We ran SevenNet-0 (machine-learned potential) on an O2 Rb1 Sc1(110) slab (I-42d, No. 122) (t_film = 4.2 Å) and found that its surface energy is 0.91 J/m2. We ran r2SCAN on Sn substituting for In (site 3 of 3) in In2GaN3 (P-4m2) (1 in 16) and found that its lattice constant a is 3.408 Å, its lattice constant c is 14.60 Å, its mean distance from the doped site to its 4 nearest neighbours is 2.084 Å and its change in volume per atom is 0.306 %. We ran PBEsol on the (0001) surface of Cu3Sn (P63/mmc) (8.5 Å film) and found that its density of states within about 0.2 eV of the Fermi level is 0.282 states/eV per atom. When Na substituting for Ba in Ba3NiO4 (R-3c) (1 in 12) is calculated with r2SCAN, the calculated widest gap near the Fermi level is 0.784 eV and the calculated gap between filled and empty levels is 0.000 eV. When iron on the cobalt site (FeCo) (6-fold site) in Co9 La1 Mg2 (R-3m, No. 166) (3.7% Fe doping) is calculated with r2SCAN, the density of states within about 0.4 eV of the Fermi level is 0.929 states/eV per atom, the spin polarisation near the Fermi level is -68.10 %, the net spin moment of the cell is 41.69 μB and the largest spin moment on one atom is 2.643 μB. When B2 C1 Rh2 Y1 (I4/mmm, No. 139) is calculated with SCAN+rVV10, the density of states within about 0.2 eV of the Fermi level is 0.318 states/eV per atom. We ran PBEsol on zinc on the iridium site (ZnIr) in D019 WIr3 (substituted fraction x = 1/18) and found that its substitution energy is 0.97 eV. When ordered Ta1.5Nb0.5Se1.5S1.5 (Pm, No. 6) is calculated with LAK (remark: doubtful: it includes the strain energy of another functional's geometry), the energy of mixing from Nb4Se3S3 and Ta4Se3S3 in the Pm structure is -12.06 meV/atom. When Au1 C2 S1 V4 (P-6m2, No. 187) is calculated with PBEsol+DMFT, the largest lasting moment of a d shell in the paramagnet is 0.178 μB and the largest instantaneous moment of a d shell is 1.806 μB. We ran r2SCAN on a F6 K1 Rb2 Rh1(110) slab (Fm-3m, No. 225) (t_film = 12.6 Å) and found that its surface energy is 0.36 J/m2. We ran PET-OMat-S+D3(BJ) (machine-learned potential) on ordered Cs0.4Na0.2Li0.4Br (C2/m, No. 12) and found that its shear modulus (Hill average) is 8.35 GPa, its Young's modulus (Hill average) is 21.35 GPa, its highest zone-centre vibration of the computed cell is 341.5 cm⁻¹, its Poisson's ratio (Hill average) is 0.278, its longitudinal speed of sound in a polycrystal is 2.714 km/s and its transverse speed of sound in a polycrystal is 1.506 km/s. We ran PBEsol on the (100) surface of PdAuSn6Sb2 (C2) (5.8 Å film) (remark: doubtful: the cells may differ in a second way, such as a distortion that only some of them made, so their differences needn't come from the stated change) and found that its work function is 3.94 eV. We ran PBEsol on a neutral missing carbon atom (VC) (site 3 of 5) in C5 Mo1 Ti1 Zr3 (Cm, No. 8) (30-site supercell) and found that its mean outward shift of the defect site's first shell of neighbours is 0.122 Å and its largest shift of a host atom is 0.158 Å. We ran HSE06 on a Ge2 Ni2 Sc1(100) slab (I4/mmm, No. 139) (t_film = 3.9 Å) (remark: doubtful) and found that its work function is 4.42 eV. We ran HSE06 on Ag1 Cu1 La1 (C2/m, No. 12) and found that its calculated band gap is 0.00 eV. When a neutral H interstitial in TiMn2Pt (P4/mmm) (32-atom cell, from the pure elements) is calculated with PBEsol, the formation energy is -0.74 eV. When a neutral missing gallium atom (VGa) in ordered In0.5Ga0.5As0.5Sb0.5 (Pmn2_1, No. 31) (32-site supercell) is calculated with r2SCAN, the mean outward shift of the defect site's first shell of neighbours is -0.212 Å and the largest shift of a host atom is 0.471 Å. When the (10-10) surface of Y6MnSn2 (P-62m) (14.0 Å film) is calculated with HISS, the net magnetic moment is 0.03 μB/atom. We ran OFR2 on a neutral missing iridium atom (VIr) (site 3 of 3) in B4 Ca2 Ir5 (Fmmm, No. 69) (44-atom cell, chemical potentials of the pure elements) (remark: doubtful: it includes the strain energy of another functional's geometry) and found that its formation energy is 3.01 eV. We ran HISS+SOC on the (100) surface of Sc2Pt2Ga (Immm) (8.5 Å film) and found that its calculated band gap is 0.00 eV. We ran PBEsol on a neutral Pt interstitial in La2ScPt3Si4 (P-4m2) (30-atom cell, from the pure elements) and found that its formation energy is 1.05 eV. When N substituting for Se (next to 1 Sb and 2 Y) in K2YSbSe4 (P2/m) (1 in 16) is calculated with PET-MAD-S 1.6 (machine-learned potential), the substitution energy is 2.14 eV. When indium on the ruthenium site (InRu) in Ba2 La1 O6 Ru1 (R-3, No. 148) (substituted fraction x = 1/4) is calculated with vdW-DF2 (remark: not the ground state; doubtful: it includes the strain energy of another functional's geometry), the substitution energy is 1.80 eV. When Cd2 O1 Rb2 Se2 (C2/m, No. 12) is calculated with r²SCAN+D4, the mean electron effective mass is 0.23 m_e. We ran MS-PBEl on Al2 Nb1 Rh1 (Cmmm, No. 65) and found that its density of states within about 0.4 eV of the Fermi level is 0.362 states/eV per atom. We ran N12-SX on a Cl4 Cs2 Mg1(100) slab (I4/mmm, No. 139) (t_film = 10.1 Å) and found that its electron affinity is 1.14 eV. We ran optB88-vdW on an In2 Te1(110) slab (C2/m, No. 12) (t_film = 12.4 Å) and found that its density of states within about 0.2 eV of the Fermi level is 0.363 states/eV per atom. When a neutral missing zinc atom (VZn) (next to 2 S and 2 Se) in Mg1 S2 Se1 Zn2 (Cm, No. 8) (36-site supercell) is calculated with r2SCAN, the mean outward shift of the defect site's first shell of neighbours is -0.007 Å and the largest shift of a host atom is 0.101 Å. We ran MACE-MPA-0+D3(BJ) (machine-learned potential) on Sn3PtS8 (R-3m) and found that its shear modulus (Hill average) is 24.10 GPa, its Young's modulus (Hill average) is 61.11 GPa, its elastic constant C11 is 146.5 GPa, its elastic constant C12 is 43.97 GPa, its elastic constant C13 is 16.25 GPa and its elastic constant C33 is 38.88 GPa. When the (100) surface of La4Sn2O (I4/mmm) (4.8 Å film) is calculated with HSE12s (remark: doubtful: it includes the strain energy of another functional's geometry), the surface energy is 0.79 J/m2. When a Hg1 Pb2 S5 Sn2(010) slab (Cm, No. 8) (t_film = 6.2 Å) is calculated with LDA (remark: doubtful: it includes the strain energy of another functional's geometry), the surface energy is 0.57 J/m2. When an ordered Hf0.5Zr0.5O2(110) slab (I4_1/amd, No. 141) (t_film = 5.3 Å) is calculated with HSE06, the calculated band gap is 3.58 eV.